{"formula": "Hf3 Ir1 Ru2", "sg": "P4/mmm", "case": "neutral Hf vacancy (next to 8 Ru), vs. pure elements, 24 atoms/cell", "xc": "DFT-PBEsol", "E_form [eV]": 3.42}
{"formula": "Al6 As1 P4 Sb1", "sg": "Pm", "case": "neutral P vacancy (site 2 of 4), vs. pure elements, 48 atoms/cell", "xc": "MACE-MPA-0 (machine-learned potential)", "E_form [eV]": 3.51}
{"formula": "Al2 As3 In4 P3", "sg": "R3", "case": "neutral As vacancy (site 1 of 3), vs. pure elements, 24 atoms/cell", "xc": "revTPSS", "remark": "doubtful: it includes the strain energy of another functional's geometry", "E_form [eV]": 1.75}
{"formula": "Al5 Sn1 Sr5", "sg": "P-6m2", "case": "neutral B at an interstitial site, vs. pure elements, 44 atoms/cell", "xc": "DFT-HSE06", "remark": "doubtful: it includes the strain energy of another functional's geometry", "E_form [eV]": 1.90}
{"formula": "As1 Pd2 Si1 Sr1", "sg": "I4mm", "case": "neutral native Pd interstitial, vs. pure elements, 25 atoms/cell", "xc": "DFT-r2SCAN", "E_form [eV]": 1.68}
{"formula": "Nb2 S1 Se1 Te2", "sg": "P3m1", "case": "neutral Se vacancy, vs. pure elements, 24 atoms/cell", "xc": "r2SCAN+D3(BJ)", "remark": "doubtful: the cells may differ in a second way, such as a distortion that only some of them made, so their differences needn't come from the stated change", "E_form [eV]": 2.60}
{"formula": "Ge1 Hf1 Ni1", "sg": "F-43m", "case": "neutral native Ni interstitial, vs. pure elements, 24 atoms/cell", "xc": "SCAN+rVV10", "remark": "doubtful: it includes the strain energy of another functional's geometry", "E_form [eV]": 0.82}
{"formula": "LaAgCdP2", "sg": "P3m1", "case": "neutral P-on-Cd antisite, 30-atom cell, from the pure elements", "xc": "SCAN+rVV10", "remark": "doubtful: it includes the strain energy of another functional's geometry", "E_form [eV]": 2.72}
{"formula": "Sc4Sb2PS", "sg": "P2/m", "case": "neutral S-on-P antisite, 32-atom cell, from the pure elements", "xc": "DFT-HSE06", "remark": "doubtful: it includes the strain energy of another functional's geometry", "E_form [eV]": -0.45}
{"formula": "Hf1 Pb1 S4 Tl2", "sg": "C2/c", "case": "neutral native S interstitial, vs. pure elements, 32 atoms/cell", "xc": "DFT-PBEsol", "E_form [eV]": 1.17}
{"formula": "At2 Cd1", "case": "neutral At vacancy in a sheet, supercell of 36 atoms, under astatine-rich conditions", "xc": "PET-MAD-S 1.6 (machine-learned potential)", "E_form [eV]": 1.31}
{"formula": "PdAg2F5", "sg": "P-1", "case": "neutral Ag vacancy, 32-atom cell, from the pure elements", "xc": "r2SCAN+D3(BJ)-ATM", "E_form [eV]": 0.74}